Q: What does r2SCAN+rVV10 give for Pm-3m LaSn3(110) on F-43m AlAs(110)?
A: The shortest distance across is 2.72 Å and the interface dipole is -0.581 eV.

Q: What does r2SCAN give for Ba$_{3}$Sb$_{2}$O$_{8}$ in #166?
A: The volume is 17.6 Å³/atom.

Q: What does r2SCAN+rVV10 give for a rhombohedral Bi(01$\bar{1}$2)/palmierite-type Ba$_{3}$V$_{2}$O$_{8}$(0001) stack?
A: The shortest distance across is 3.58 Å and the interface dipole is 0.907 eV.

Task: estimate the r2SCAN+rVV10 result for a hexagonal Dy(10$\bar{1}$0)/monoclinic La$_{2}$Si$_{2}$O$_{7}$(001) stack.
Answer: shortest distance across 2.23 Å and interface dipole 1.01 eV